Computed values

- Ca5Si2N6 (space group C2/c): DFT (r2SCAN) lattice thermal conductivity along the most conductive direction at room temperature (r2SCAN) 2.87 W/(m K)